Simulation summary

## H/c-TaN(100) (cubic phase) with 5.2 H atoms nm⁻² adsorbed on the originally clean surface, removal of one surface atom as TaH(g), 0.77 nm² cell
r2SCAN+rVV10 results
remark: not checked against measurements; an upper bound; r2SCAN+rVV10's magnetism here may be an artefact; the slab may be too thin; the starting surface has a lower form
lowest removal energy found among the sites, with any ligands supplied by the surface: 8.79 eV

## amorphous indium gallium zinc oxide with an atomic ratio of In:Ga:Zn = 2:1:3, Zn atom (bonded to 5 O; to 4 O without the defect; 4.00 Å from the defect) at an O vacancy (charge 0; the missing O was bonded to 1 Ga and 3 Zn; nearest metals Ga at 1.6 Å, Zn at 1.7 Å, Zn at 1.9 Å, Zn at 2.4 Å and Zn at 3.4 Å)
r²SCAN results
remark: not checked against measurements; a learned potential made the glass; with the core hole its sign may differ
initial-state ΔBE(Zn 1s) vs. the Zn mean in the defect-free film: -0.28 eV
change in the atom's initial-state Zn 1s binding energy on introducing the defect: -0.47 eV

## gas-phase ligand exchange Cu(P(CH3)3)Cp + AlCl3 → Cu(P(CH3)3)Cl + AlCpCl2
collision-limit rate theory on PBE0-D3(BJ)//ωB97X-D3(BJ) results
remark: not checked against measurements; no saddle was found, and the real rate may be far lower; the pair may be trapped as a complex
upper bound on log10 k_HPL at 100 °C (k in cm³/molecule/s): -9.6
upper bound on log10 k_HPL at 200 °C (k in cm³/molecule/s): -9.6
upper bound on log10 k_HPL at 300 °C (k in cm³/molecule/s): -9.6
upper bound on log10 k_HPL at 400 °C (k in cm³/molecule/s): -9.5

## (101) surface of α-cristobalite SiO2 with 4.9 Q³ silanols/nm², band of the rock of CH3 bonded to N (the 2nd highest in wavenumber of 3 such; 3 modes per cell) at the reacting site after the step Mg-O-H* + Hf(NMe2)4 → Mg-O-Hf(NMe2)3* + HNMe2 (earlier: MgCp2 binds at O-H and loses Cp as CpH, then H2O replaces the grafted group's Cp with OH, releasing CpH), 1.6 nm² cell
r2SCAN+rVV10 results
remark: such values missed their lab check in r2SCAN+rVV10; the product may have lower forms
harmonic vibrational frequency of the band's lowest mode: 1150 cm⁻¹
upper end of the band's harmonic frequency range: 1165 cm⁻¹

## cubic Y2O3 in Ia-3, Ca on Y's site next to Ge on Y's site, charge +1, spin 1/2, on the Y site with 6 O at a mean 2.28 Å and the Y site with 6 O at a mean 2.28 Å, about C1 symmetry, nucleus: O with 2 Y at 2.23 to 2.29 Å and 1 Ca at 2.38 Å, with the most spin
PBEsol on HSE06 geometries results
¹⁷O A_iso: -22.2 MHz
anisotropic part b of the ¹⁷O hyperfine interaction (A∥ = a_iso + 2b): -92.5 MHz
¹⁷O nuclear quadrupole coupling e²Qq/h: -10.9 MHz
∫(ρ↑ − ρ↓) dV over the atom's Voronoi cell: 0.639 electrons

## Ti at the Σ7(321)[-111] symmetric tilt GB in fcc Ir, substituting for Ir, 1.21 solute atoms per nm²
r²SCAN results
remark: the solute's site lies off the boundary plane
minimum Ti-Ir distance: 2.62 Å
net atomic charge of the Ti solute from Bader analysis: 1.63 e
GB expansion along the plane normal, referenced to the clean GB: 0.01 Å

## gaseous Si(vinyl)2, name: divinylsilicon
binary-encounter-Bethe (BEB) theory on G0W0 levels//ωB97X-D3(BJ) results
remark: this method missed its lab check
σ_max (total electron-impact ionization): 14.5 Å²

## hydroxylated α-Al2O3(0001) surface with 15.3 bridging OH groups per nm², gain peak (mostly the O-H stretch of hydrogen-bonded OH bonded to two Al; the higher in wavenumber of 2 such) in the infrared difference spectrum (after less before, reacting groups only, field normal to the surface, 20 cm-1 line width) of the step O-H* + Si(nPr)Cl3 → O-Si(nPr)Cl2* + HCl, 1.4 nm² cell
r2SCAN+rVV10 results
remark: not checked against measurements; the product may have lower forms
per-cell gain in infrared absorption intensity, given as that of one equally tall line: 120 km/mol

## amorphous HfF4, reaction Hf* + 4 F* + 4 C2H6(g) → Hf vacancy + Hf(C2H5)4(g) + 4 HF(g) at a top Hf atom (originally bonded to 6 F), 1.39 nm² cell
HSE06-D3(BJ)//r2SCAN+rVV10 results
remark: r2SCAN+rVV10 missed its lab check on which materials etch; one site of one small amorphous model
net reaction energy per atom removed: 12.41 eV

## monoclinic zirconia, Ti_{Zr}–N_{O} complex, charge 0, spin 1/2, on the O site with 3 Zr at a mean 2.09 Å, about C1 symmetry
HSE06 results
remark: this charge is never the stable one
total spin population on the N atoms: 0.86 electrons
total spin population on the O atoms: 0.17 electrons
total spin population on the Ti atoms: -0.03 electrons
total spin population on the Zr atoms: 0.00 electrons

## monoclinic hafnium oxide in P2_1/c, Li_{i}–Sc_{Hf} complex, charge 0, atom: Sc with 7 O at 2.07 to 2.37 Å and 1 Li at 2.36 Å, part of the defect
r2SCAN ΔSCF results
remark: such values missed their lab check, which had only other elements
Sc 2p core-level shift with respect to Sc_Hf in the -1 charge state: 0.14 eV
initial-state Sc 2p binding-energy shift with respect to the Sc_Hf defect with charge -1: 0.16 eV
core-hole screening contribution to the Sc 2p binding-energy shift with respect to substitutional Sc_Hf with charge -1: -0.02 eV

## Me-amd ligand loss from adsorbed Al(Me-amd) on Co(0001), with both fragments staying adsorbed, Me-amd: N,N'-dimethylacetamidinate
rev-vdW-DF2 results
length of the breaking Al-N bond in the transition state: 2.78 Å
ν‡ (magnitude of the imaginary frequency, fixed slab): 98 cm⁻¹
q_Bader(ads) at the TS: 0.35 e
ZPE(TS) − ZPE(reactant state): -0.02 eV

## reaction Al(CH3CH(CH2)CH3)3* → Al(CH3CH(CH2)CH3)2* + CH3CH(CH2)CH3* on Al/Sc-terminated Al3Sc(111) precovered with 2.0 (MeCp) per nm², 2.03 nm² cell
rev-vdW-DF2 results
remark: this method missed its lab check on clean surfaces' barriers; the surface itself rearranges; it binds differently on the clean surface
TS energy shift, covered minus clean surface, gas-referenced: 0.37 eV

## NbF5* → NbF4* + F* on the Si-terminated NbSi2(10-12) surface with 3.3 N(CH3)2/nm² preadsorbed, 1.53 nm² cell
optB88-vdW//rev-vdW-DF2 results
remark: the same calculation in rev-vdW-DF2 missed its lab check on clean surfaces' barriers; the surface itself rearranges; an adsorbed state may be short-lived; the search may have missed a lower arrangement of the layer
intrinsic activation energy of the surface step, from the adsorbed reactant: 0.00 eV

## Cl-modified monolayer MoS2 (2.9 Cl/nm²), recoil ejection of MoCl3 from the surface, kick along the outward normal to the group MoCl3 as a whole, which has 2 Mo-S bonds to the surface and whose Mo lies 2.06 Å below the highest atom, 1.40 nm² cell at 0 K
r²SCAN results
mean Mo–S anchoring bond length, pre-kick: 2.40 Å
mean Mo–Cl bond distance within the group prior to the kick: 2.28 Å
pre-recoil total Bader charge of the fragment: 0.32 e
QTAIM charge of the kicked Mo atom prior to the kick: 1.59 e
average net atomic charge (Bader) per S atom bonded to it before the recoil is applied: -0.44 e

## bare Cu(111), reaction NH2* → NH* + H* (ligand's decomposition on a metal; following NH3 → NH2* + H), 0.88 nm² cell
r2SCAN+rVV10 results
remark: not checked against measurements
E_rxn: 0.46 eV
ΔEr (product at best site found): 0.35 eV

## tetragonal (P42/nmc) HfO2 with La on 6.25% of the cation sites, compensating vacancies on 1.56% of the O sites and uncompensated vacancies on 3.12% of the O sites, stress-free, one quasi-random Hf30La2O61 cell
r²SCAN results
remark: the same calculation in r2SCAN+rVV10 missed its lab check; the tetragonal cell is distorted, and is tetragonal only on average
ΔE vs. Pca2_1: 25.7 meV per formula unit

## yttrium in place of an ruthenium atom in amorphous Ru50Ta50, mean over sites
r²SCAN results
remark: this method missed its lab check; a learned potential made the glass; only 1 site gave a value; sites were chosen for an easy hop of the host's atom
ΔQ relative to Ru self-diffusion (ΔEm − Eb, vacancy mechanism, Eb > 0 for attraction): -1.83 eV

## Ge(100)-(2×1):H with one H per dimer atom, etch step (*Ge)2(*GeH)GeBr + HCl(g) → (*Ge)2GeBrCl + *GeH2 (HCl breaking the Ge-Ge dimer bond), 1.28 nm² cell
transition-state theory on RPBE//r2SCAN+rVV10 results
remark: r2SCAN+rVV10 missed its lab check on barriers; a lower path may exist
log10 of the forward rate per vacant site (s⁻¹) from the gas at a reactant partial pressure of 1 Torr and 25 °C: -25.0
log10 of the forward rate per vacant site (s⁻¹) from the gas at a reactant partial pressure of 1 Torr and 250 °C: -12.9
log10 of the forward rate per vacant site (s⁻¹) from the gas at a reactant partial pressure of 1 Torr and 600 °C: -6.3

## aqueous conversion of [Fe(C6H6O7)(H2O)3] (octahedral, quintet, ligand bound by 1 alcohol OH and 2 carboxyl O, protonated at carboxyl O and coordinated alcohol O) to [Fe(C6H6O7)(H2O)2] (trigonal bipyramidal, quintet, ligand bound by 1 alcohol OH and 2 carboxyl O, protonated at carboxyl O and coordinated alcohol O), balanced by liquid water; ligand, in any protonation state: citrate
PBE0-D3(BJ)/SMD//B3LYP-D4 with no outer waters results
remark: not checked against measurements
standard Gibbs free energy change at 25 °C: 16.0 kJ mol⁻¹

## SiC in P63mc, interstitial N at the C core of the basal 90° Shockley partial, 4H polytype, Burgers vector 1/3⟨1-100⟩, line along ⟨11-20⟩, glide plane (0001), core structure: glide set, with the double-period reconstruction, one defect per 12.3 Å of line
HSE06 on r2SCAN geometries results
remark: not checked against measurements
0/-1 charge-state transition energy in the bulk crystal, away from the dislocation, referenced to the bulk valence band edge: 1.99 eV

## the aqueous oxidation of the Si-Si bond of SiH(SiH3)2-SiH3 (a cluster model of silicon) by HO2⁻, 1 further explicit water, etchant at 1 mol/L, multistep oxidation
ωB97M-V/C-PCM//B3LYP-D4 results
remark: this method missed its lab check; the change with temperature is unreliable; with so few waters the barrier may be far off
per-bond log10 TST rate (rate in s⁻¹) for 1 M etchant at T = 80 °C: 8.9

## the aqueous cleavage of the Si-O bond of Si(OH)2-O in the ring Si(OH)2O(SiH2O) (a cluster model of strained SiO2) by water (helped by NH3), 3 further explicit waters, etchant at 1 mol/L, associative path
B3LYP-D4/C-PCM results
remark: this method missed its lab check
Gibbs free energy at 25 °C of the upper point relative to the lower point (points taken from the ωB97M-V barrier): 16.5 kJ mol⁻¹

## reaction Zr(CH3)2Cp2* → Zr(cyclo[CCHCHCHCH])(CH3)2(Cp)* + H* on Si-terminated ZrSi2(021) (axes c < a < b)
harmonic transition-state theory on r2SCAN+rVV10//rev-vdW-DF2 results
remark: the same calculation in rev-vdW-DF2 missed its lab check on barriers; a lower path, on which other bonds change too, may exist
base-10 logarithm of the forward reaction rate constant in s⁻¹ at 200 °C: -0.1
base-10 logarithm of the forward reaction rate constant in s⁻¹ at 300 °C: 1.9
base-10 logarithm of the forward reaction rate constant in s⁻¹ at 400 °C: 3.4
log10 of the site-normalized backward rate constant in s⁻¹ at unit coverages, 300 °C: -5.1
log10 of the probability of reaction per surface impingement from the gas at 300 °C: -4.8

## rutile SnO2 in P42/mnm, Ga on Sn's site next to In on Sn's site, charge -1, spin 1/2, about Cs symmetry, nucleus: O with 1 Ga at 2.13 Å, 1 Sn at 2.16 Å and 1 In at 2.28 Å, with the most spin
r2SCAN on HSE06 geometries results
¹⁷O nuclear quadrupole coupling e²Qq/h: -11.4 MHz
∫(ρ↑ − ρ↓) dV over the atom's Voronoi cell: 0.798 electrons

## MgZnO2 (Pmc21) with Al on 3.12% of the Mg sites (6.6×10²⁰ cm⁻³), ordered alloy, periodic array of neutral dopants, at the undoped r2SCAN lattice, no spin-orbit coupling
TASK on r2SCAN geometries results
remark: the same calculation in HSE06 missed its lab check
calculated shift in bandgap energy from the undoped to the doped crystal (host-like band edges): -0.082 eV

## N on O's site in a stack of amorphous HfO2 between Pt(111) electrodes, 8.9 Å from the electrode's outer plane at interface 1, in the amorphous HfO2, at a site bonded to 4 Hf, 9.9×10¹³ per cm²
HSE06 results
remark: one site in one model; the charge is unsure; includes a false magnetism of the electrode
defect charge q for the Fermi level at that of the electrode: -1 e

## amorphous Ga-Zn-O with Ga:Zn = 5:1, Ga atom (bonded to 4 O at 1.82 to 1.88 Å) (the higher in coupling of 2 such), defect-free, quenched sample 5
r²SCAN results
remark: such values missed their lab check; a learned potential made the glass
⁷¹Ga NMR quadrupolar coupling parameter C_Q: 9.8 MHz
ηQ: 0.52

## a-W72Si18C10, melt-quenched
PBEsol results
remark: a learned potential made the glass
typical spacing between each carbon atom and the closest other carbon atom: 3.36 Å
typical nearest-neighbour distance from C to Si: 3.18 Å
typical nearest-neighbour distance from C to W: 2.07 Å
typical spacing between each silicon atom and the closest other silicon atom: 2.81 Å
typical nearest-neighbour distance from Si to W: 2.49 Å
typical spacing between each tungsten atom and the closest other tungsten atom: 2.63 Å

## beryllium-doped HfO2 in the polar Pca2_1 phase, Be on 3.12% of cation sites with compensating V_O on 1.56% of O sites, clamped to the polar phase's (111) plane at -2% biaxial strain, in its own lowest orientation, one quasi-random Hf31BeO63 cell
r2SCAN+rVV10 results
effective coordination number around Be: 3.0
d_mean(Be), bond length: 1.565 Å
effective coordination number around Hf: 6.7
d_mean(Hf), bond length: 2.112 Å
effective coordination number around O: 3.3
d_mean(O), bond length: 2.087 Å

## C in Fd-3m, Co on C's site, charge -1, spin 1, about C3v symmetry, nucleus: C with 3 C at 1.51 to 1.52 Å and 1 Co at 1.76 Å, 1.76 Å from the atom with the most spin
PBEsol on HSE06 geometries results
¹³C Fermi contact term a: -10.5 MHz
b(¹³C) (where A∥ = a + 2b): -0.32 MHz
∫(ρ↑ − ρ↓) dV over the atom's Voronoi cell: -0.006 electrons

## ZnO (zinc oxide), Li_{Zn}–Cu_{Zn} complex, charge -1, spin 1/2, about Cs symmetry, nucleus: Zn with 4 O at 1.97 to 1.98 Å, 3.25 Å from the atom with the most spin, mean of 2 alike
HSE06 results
remark: the isotropic part lacks core polarization
a_iso(⁶⁷Zn): 0.91 MHz
⁶⁷Zn anisotropic hyperfine constant b (A∥ = a + 2b): 0.31 MHz